Computed values

Within PBE0-D3(BJ)//ωB97X-D3(BJ), the gas-phase dissociative electron attachment e⁻ + Zn(OSiMe3)2 → Zn(OSiMe3)⁻ + OSiMe3 (remark: not checked against measurements) is found to have a thermochemical threshold energy at 0 K of 2.40 eV.
Within HSE06 on r²SCAN+rVV10 geometries, a free-standing (001) film of 6 cation layers cut from polar orthorhombic (Pca21) HfO2 (polar axis c, in-plane lattice relaxed, with areas as cut, with 1 × (OH⁻ added on the positive face and H⁺ added on the negative face) per 26 Å² cell) (remark: this method missed its lab check; sensitive to the arrangement of H; the k-mesh can miss a band edge) is found to have an ionisation energy (from the bulk band edge, polarization's positive face) of 7.62 eV and an ionisation energy (from the bulk band edge, polarization's negative face) of 7.43 eV.
Within HSE06-D3(BJ) on r²SCAN+rVV10 geometries, a bilayer of GaSe-type In2SSe (S-In-In-Se from the bottom) on InSe midway between AbbA BccB and AbbA CaaC stacking (stacking notation starts at the bottom, capitals mark anions, common in-plane lattice imposed on the layers) (remark: not checked against measurements) is found to have an electrostatic potential step (vacuum above minus below) of 159.5 mV.
V(Ti)-mediated Si(Ti) diffusion in alpha-Ti (space group P6₃/mmc) (path: the lowest for long-range travel within one plane) was studied in GGA-PBEsol (remark: a rival form or path lies close; this method missed its lab check), where its migration volume (positive if pressure raises the barrier) equals 3.1 Å³, its slope of the migration barrier with tensile biaxial strain in the (001) plane equals -81 meV/%, its slope of the migration barrier with tensile strain under uniaxial stress along [100] (minimum over orientations) equals -61 meV/% and its slope of the migration barrier with tensile strain under uniaxial stress along [100] (maximum over orientations) equals 54 meV/%.
Within ωB97X-D3(BJ), the product complex of the gas-phase abstraction VCl4 + SiH3 → VCl3 + SiH3Cl (triplet) is found to have a V-Cl distance (bond that the reaction breaks) of 2.42 Å, a V-Cl Mayer bond order (bond that the reaction breaks) of 0.46, a Si-Cl distance (bond that the reaction forms) of 2.12 Å and a Si-Cl Mayer bond order (bond that the reaction forms) of 0.89.
SiBrI₃/TiSi(210) (Si termination, lattice parameters b < c < a) was studied in r²SCAN+rVV10//rev-vdW-DF2 (remark: the same calculation in rev-vdW-DF2 missed its lab check; an adsorbate has partly split; some starts fell apart, so it may be short-lived), where its adsorption energy (negative if bound) equals -2.20 eV and its formation energy (against HBr(g), SiH4(g), HI(g) and H2(g)) equals -5.04 eV.
Within LC-ωPBE-D3(BJ)/SMD//B3LYP-D4 with no outer waters, the aqueous conversion of [Cu(C3H4N2)(OH)] (linear, singlet, ligand bound by 1 ring N, protonated at ring N) to [Cu(C3H3N2)(H2O)2] (T-shaped, singlet, ligand bound by 1 ring N) (balanced by liquid water; ligand, in any protonation state: imidazole) (remark: not checked against measurements) is found to have a standard Gibbs energy change at 25 °C of 43.5 kJ/mol.
A Cl atom (bonded to Si of the surface; one of 3 alike) of reacted NbCl5 (split into Cl2Nb (on Si) and 3 × Cl (on Si)) on clean (100) surface of silicon with p(2×2) ordering of buckled dimers (adsorbate coverage of 0.85 per nm²) was studied in r²SCAN on r²SCAN+rVV10 geometries (remark: other products may be lower), where its Bader charge of Cl (ground state) equals -0.75 e, its Bader charge of Cl (with the core hole, counting its charge) equals -0.03 e, its adsorbate's gain of Bader electrons with the core hole (which overstates the charge transfer) equals 0.18 and its range of the initial-state Cl 2p3/2 shifts over the like atoms (highest less lowest) equals 0.32 eV.
Within ωB97M-V//ωB97X-D3(BJ), ClF₃⁺ → F⁺ + ClF₂ in the gas phase (remark: not checked against measurements) is found to have a dissociation energy at 0 K of 7.06 eV.
Within r²SCAN+rVV10 on r²SCAN geometries, rhodium interstitial in amorphous Si₃N₄ (q = +2, midgap Fermi level, mean over the most stable site in each supercell) (remark: not checked against measurements; a learned potential made the glass; the guest binds to a flaw of the glass in some cells) is found to have a solution energy (against bulk Rh) of 3.49 eV and a solution energy (against a free Rh atom) of -2.29 eV.
an O vacancy near the interface of a-Al₂O₃ on In₂O₃(001) in the bixbyite (Ia-3) structure (7.3 Å into the bixbyite In2O3 from interface 1, total charge +1, reaction: H in the O vacancy → the vacancy + H on a nearby anion) was studied in r²SCAN (remark: one path at one site in one model; not checked against measurements), where its forward barrier equals 1.64 eV, its reverse barrier equals 0.70 eV and its reaction energy (final less initial state) equals 0.94 eV.
Within RPBE ΔSCF on r²SCAN+rVV10 geometries, a surface Ti atom (bonded to H and 8 Si, and to C and Al of the adsorbate; 0.1 Å above the adsorbate-free surface's top heavy atom) beside intact adsorbed AlMe3 on pristine C54 TiSi₂(001) (adsorbate coverage of 0.64 per nm²) (remark: its lab check passed, but had no case like this; the thin slab distorts; the surface is metastable, as it has a lower form; a bond of the surface opens) is found to have a core-level Ti 2p3/2 binding-energy shift (relative to the substrate's own line) of 0.64 eV.
Within r²SCAN, a Ge–H defect pair (Ge(Al)–Hᵢ) in wurtzite AlN (lowest formation energy configuration for each q) (remark: the pair may not be bound; not checked against measurements) is found to have a transition level above valence band (0/-2) of 4.49 eV, a pressure coefficient of the transition level's height above the valence band (0/-2) of 31 meV/GPa and a pressure coefficient of the transition level's depth below the conduction band (0/-2) of 11 meV/GPa.
Within PBE0-D3(BJ)//ωB97X-D3(BJ), gaseous TiEt (name: ethyltitanium) (remark: the doublet is spin-contaminated, so the true gap may differ much) is found to have an electronic energy of the doublet relative to the quartet of 0.44 eV.
Within PBEsol on HSE06 geometries, a H–H defect pair (Hᵢ–Hᵢ) in monoclinic HfZrO₄ (space group Pc) (polar orthorhombic phase, Hf and Zr in alternate (001) planes, charge -1, spin 1/2, about C1 symmetry, nucleus: Zr with 7 O at 2.06 to 2.33 Å and 1 H at 2.22 Å, 3.71 Å from the atom with the most spin) (remark: not checked against measurements; this charge is never the stable one) is found to have a quadrupole coupling eQVzz/h of ⁹¹Zr of -19.4 MHz.
Within rev-vdW-DF2, cyclo[CH(O)CHCH₂CH₂CHCH]* + * → cyclo[CH(O)CHCH₂CHCHCH]* + H* over Ir(111) (remark: not checked against measurements) is found to have a reaction energy (each species adsorbed separately) of -0.71 eV.
Within scalar-relativistic MP2, an isolated pair of neutral Fe and Br atoms (lowest electronic state found, head-on collision, by centre-of-mass energy) (remark: not checked against measurements) is found to have a distance of closest approach (at 10 eV) of 1.460 Å, a distance of closest approach (at 30 eV) of 1.260 Å, a distance of closest approach (at 100 eV) of 1.006 Å, a distance of closest approach (at 300 eV) of 0.793 Å and a distance of closest approach (at 1000 eV) of 0.565 Å.
Within r²SCAN, Ru at the coincidence-site interface formed by joining Cu(111) to Ti(0001) (solute coverage 1 atom per 0.66 nm², 4:3 coincidence cell, 30° rotation, Ti strained -0.6% and -0.6%) (remark: not checked against measurements; an idealized interface, with no sites tried inside the Ti; the conductor would break within itself first) is found to have a free-surface segregation energy from a substitutional site in bulk Cu (negative if bound) (solute on the Ti fracture surface) of -1.03 eV.
the gas-phase reaction ZnMe(OH) → Zn(OH) + Me was studied in CCSD(T)//PBE0-D3(BJ) (remark: the same calculation in ωB97M-V missed its lab check), where its bond dissociation enthalpy at 298 K equals 328.5 kJ/mol.
Within transition-state theory on rev-vdW-DF2//r²SCAN+rVV10, (benzene)(1,3-cyclohexadiene)ruthenium adsorbed on a full inhibitor layer of acetic acid (bound by AcOH + OH* → C2H3O2* + H2O; 3.4 per nm²), less one molecule per cell, on a-SiO₂ (4.1 OH/nm²) (in-plane cell area 1.45 nm²) (remark: not checked against measurements; one patch of a glass that a learned potential made; the slab has a lower form; with estimated vibrations) is found to have a Arrhenius activation energy of molecular desorption (250 °C) of 0.56 eV, a log10 of the rate constant of molecular desorption in s⁻¹ (150 °C) of 11.2 and a log10 of the rate constant of molecular desorption in s⁻¹ (250 °C) of 12.5.
Within RPBE//rev-vdW-DF2, NHN* on the N-terminated ε-TaN(101̄1) surface (remark: the same calculation in rev-vdW-DF2 missed its lab check) is found to have a formation energy (against NH3(g) and H2(g)) of 0.19 eV.
Within HSE06 on r²SCAN geometries, a Zn atom (bonded to 3 O; to 4 O without the defect; 2.54 Å from the defect) at an O vacancy holding one H (charge +1; as H on metal; the missing O was bonded to 1 In, 1 Ga and 2 Zn; nearest metals Ga at 1.9 Å, Zn at 2.4 Å, Zn at 2.5 Å, In at 2.8 Å and Ga at 3.3 Å) in a-InGaZnO₄ (cooling rate 270 K/ps) (remark: such values missed their lab check; a learned potential made the glass) is found to have a quadrupole coupling C_Q of ⁶⁷Zn of 56.5 MHz.
the gas-phase reaction GaH2(tBu) → GaH + isobutane was studied in transition-state theory on ωB97M(2)//ωB97M-V (remark: not checked against measurements), where its log10 of the high-pressure rate constant in s⁻¹ (200 °C) equals -13.2, its log10 of the high-pressure rate constant in s⁻¹ (300 °C) equals -8.6 and its log10 of the high-pressure rate constant in s⁻¹ (400 °C) equals -5.4.
An O atom (bonded to H and C, and to Al of the surface; donating an H bond to O) of intact adsorbed hexafluoroacetylacetone (enol) on bare NiAl(110) (coverage 1.08 per nm²) was studied in r²SCAN ΔSCF on r²SCAN+rVV10 geometries (remark: not checked against measurements), where its core-level O 1s binding-energy shift (relative to O bonded to H and C in gaseous Hhfac, after adding the adsorbate-free surface's work function) equals -2.43 eV, its initial-state part of the O 1s shift (relative to O bonded to H and C in gaseous Hhfac, after adding the adsorbate-free surface's work function) equals 0.10 eV and its final-state (screening) part of the O 1s shift (relative to O bonded to H and C in gaseous Hhfac, after adding the adsorbate-free surface's work function) equals -2.53 eV.
Slip by 1/2[1-10] on (111) in CdTe (space group F-43m) (in the glide set) was studied in HSE06 on r²SCAN geometries (remark: not checked against measurements; the cell has little or no gap), where its unstable stacking fault energy (also relaxed sideways) equals 492 mJ/m².
Within DD-RSH-CAM, interstitial Ag in ZrO2 (space group P42/nmc) (remark: a lower state may be missing; less sure for a partly filled d or f shell; this method missed its lab check) is found to have a transition level above valence band (+4/+3) of 1.57 eV, a transition level below conduction band (+4/+3) of 5.10 eV, a transition level above valence band (+3/+1) of 1.86 eV, a transition level below conduction band (+3/+1) of 4.81 eV, a transition level above valence band (+1/-1) of 5.74 eV and a transition level below conduction band (+1/-1) of 0.92 eV.
Within r²SCAN ΔSCF on r²SCAN+rVV10 geometries, an N atom (in C6H18N3Zr; bonded to 2 C and Zr; one of 3 alike) of the adsorbed product of the step O-H* + Zr(NMe2)4 → O-Zr(NMe2)3* + HNMe2 on surface-hydroxylated (0001) α-Al₂O₃ (areal density of bridging OH = 15.3 nm⁻²) (adsorbate coverage of 0.73 per nm²) (remark: not checked against measurements; the product may have lower forms) is found to have a core-level N 1s binding-energy shift (relative to N bonded to 2 C and Zr in gaseous Zr(NMe2)4) of -1.47 eV, an initial-state part of the N 1s shift (relative to N bonded to 2 C and Zr in gaseous Zr(NMe2)4) of -0.75 eV and a final-state (screening) part of the N 1s shift (relative to N bonded to 2 C and Zr in gaseous Zr(NMe2)4) of -0.72 eV.
the aqueous equilibrium [SnCl2(OH)2(H2O)2] ⇌ [SnCl2(OH)3(H2O)]⁻ + H⁺ was studied in PBE0-D3(BJ)/SMD//B3LYP-D4 with no outer waters and a literature proton hydration energy (remark: the same calculation in ωB97M-V/SMD missed its lab check; the method's mean absolute error on like measurements is 4.1 log units), where its pKa at 25 °C equals 2.9.
Within r²SCAN+rVV10//rev-vdW-DF2, the H-transfer step from adsorbed CHCHCHCH to the Mo(110) surface, CHCHCHCH* → CHCHCHC* + H* (remark: the same calculation in rev-vdW-DF2 missed its lab check) is found to have an activation barrier from the adsorbed reactant of 0.55 eV.
Cl⁻ formation from gaseous MnOCl₂ by electron-induced ion-pair dissociation, leaving a rearranged MnOCl⁺ fragment was studied in B2GP-PLYP-D3(BJ)//ωB97X-D3(BJ) (remark: not checked against measurements; spin-contaminated; a ground state's spin is unsure), where its thermochemical threshold energy at 0 K equals 8.66 eV.
gaseous GeCl3(OiPr)⁺ (doublet, cation of: trichloro(isopropoxy)germane) was studied in ωB97X-D3(BJ) (remark: the ion is at best metastable), where its highest Hirshfeld spin population on one Cl atom equals 0.01 and its Hirshfeld spin population on the isopropoxo ligand equals 0.97.
Within harmonic transition-state theory on RPBE//rev-vdW-DF2, the reaction Al(N(CH3)2)I* → Al(N(CH3)2)* + I* on Al-terminated θ-CuAl2(001) (remark: the surface itself rearranges) is found to have a log10 of the forward rate constant in s⁻¹ (200 °C) of 4.4, a log10 of the forward rate constant in s⁻¹ (300 °C) of 5.8, a log10 of the forward rate constant in s⁻¹ (400 °C) of 6.8 and a log10 of the backward rate constant in s⁻¹ (300 °C, per site at unit coverages) of 9.6.